First-principles data

Crystal & Symmetry & System & Functional & Remark & Result \\
\hline
SrLaPd2As2 & P-3m1 & Ba substituting for Sr, 1 in 4 & BLYP & - & density of states within about 0.4 eV of the Fermi level 0.347 states/eV per atom \\
CaCoMnGe$_2$ & No. 119 & $\mathrm{Ge_{Mn}}$[0] defect, simulation box of 25 atoms & HSE06 & - & density of states within about 0.4 eV of the Fermi level 0.246 states/eV per atom; spin polarisation near the Fermi level -3.43 %; net spin moment of the cell 24.85 μB; largest spin moment on one atom 3.939 μB \\
MgLa$_2$YO & No. 123 & $\mathrm{S_{O}}$ defect, 1/6 substitution & HSE06 & - & density of states within about 0.4 eV of the Fermi level 0.711 states/eV per atom \\
Ti2PtCuAl2 & P-6m2 & Hf substituting for Ti, 1 in 16 & r2SCAN & doubtful: the cells may differ in a second way, such as a distortion that only some of them made, so their differences needn't come from the stated change & density of states within about 0.4 eV of the Fermi level 0.653 states/eV per atom \\
Ni$_3$AuInBi & No. 156 & - & r2SCAN-L & - & density of states within about 0.4 eV of the Fermi level 0.563 states/eV per atom \\
A15 Nb$_3$Pt & - & $\mathrm{Ca_{Pt}}$ defect, 1/8 substitution & PBEsol & - & density of states within about 0.4 eV of the Fermi level 1.052 states/eV per atom \\
IrGe$_2$ & No. 12 & $\mathrm{V_{Ge}}$[0] defect (site 3 of 3), simulation box of 36 atoms & HSE12 & - & density of states within about 0.4 eV of the Fermi level 0.286 states/eV per atom \\
SnGe$_{11}$ & No. 6 & $\mathrm{Sb_{Ge}}$ defect (site 1 of 11), 1/44 substitution & HSE06 & doubtful & density of states within about 0.4 eV of the Fermi level 0.102 states/eV per atom \\
SrPd$_2$Bi & No. 59 & - & BEEF-vdW & - & density of states within about 0.4 eV of the Fermi level 0.492 states/eV per atom \\
Sc$_6$Ru$_5$Sn & No. 71 & - & r2SCAN+D3(BJ) & - & density of states within about 0.4 eV of the Fermi level 0.388 states/eV per atom \\
Sc$_3$As$_2$Te & No. 194 & $\mathrm{Br_{Te}}$ defect, 1/8 substitution & HSE06 & - & density of states within about 0.4 eV of the Fermi level 0.255 states/eV per atom \\
antiperovskite MgCo3C & Pm-3m & In substituting for Mg, 12.5% In & LDA & - & density of states within about 0.4 eV of the Fermi level 0.940 states/eV per atom; spin polarisation near the Fermi level -17.96 %; net spin moment of the cell 5.229 μB; largest spin moment on one atom 0.246 μB \\